the gas-phase reaction ZnHEt → ZnH + Et was studied in CCSD(T)//PBE0-D3(BJ) (remark: the same calculation in ωB97M-V missed its lab check), where its enthalpy of bond dissociation at 298 K equals 298.5 kJ mol⁻¹. the gas-phase reaction Mg(acac)2(NHMe2) → Mg(acac)2 + HNMe2 (acac: acetylacetonato) was studied in ωB97M(2)//PBE0-D3(BJ) (remark: not checked against measurements), where its enthalpy of bond dissociation at 298 K equals 68.4 kJ mol⁻¹. the gas-phase reaction MnBr(CO)5 → MnBr(CO)4 + CO was studied in r2SCAN-D4//PBE0-D3(BJ) (remark: this method missed its lab check), where its enthalpy of bond dissociation at 298 K equals 132.7 kJ mol⁻¹. Within r2SCAN-D4//PBE0-D3(BJ), the gas-phase reaction Sc(NMe2)3 → Sc(NMe2)2 + NMe2 (remark: not checked against measurements) is found to have an enthalpy of bond dissociation at 298 K of 339.1 kJ mol⁻¹. the gas-phase reaction As(SiH3)Cl2 → AsCl2 + SiH3 was studied in ωB97M-V//PBE0-D3(BJ), where its enthalpy of bond dissociation at 298 K equals 237.0 kJ mol⁻¹, its ΔG_r at 298 K and 1 bar equals 190 kJ mol⁻¹, its ΔG_r at 500 K and 1 bar equals 158 kJ mol⁻¹ and its ΔG_r at 700 K and 1 bar equals 127 kJ mol⁻¹. Within ωB97M-V//PBE0-D3(BJ), the gas-phase reaction Zr(NMe2)3(OPh) → Zr(NMe2)3 + OPh (remark: not checked against measurements) is found to have an enthalpy of bond dissociation at 298 K of 427.5 kJ mol⁻¹, a ΔG_r at 298 K and 1 bar of 378 kJ mol⁻¹, a ΔG_r at 500 K and 1 bar of 341 kJ mol⁻¹ and a ΔG_r at 700 K and 1 bar of 304 kJ mol⁻¹. Within PBE0-D3(BJ), the gas-phase reaction CCl4 → CCl3 + Cl is found to have an enthalpy of bond dissociation at 298 K of 271.6 kJ mol⁻¹ and a ΔrS(298 K, 1 bar) of 157 J/(mol K). the gas-phase reaction ZnMe(OtBu) → ZnMe + OtBu was studied in ωB97M-V//PBE0-D3(BJ) (remark: not checked against measurements; unsure, as CCSD(T) disagrees), where its enthalpy of bond dissociation at 298 K equals 370.8 kJ mol⁻¹, its ΔG_r at 298 K and 1 bar equals 325 kJ mol⁻¹, its ΔG_r at 500 K and 1 bar equals 291 kJ mol⁻¹ and its ΔG_r at 700 K and 1 bar equals 257 kJ mol⁻¹.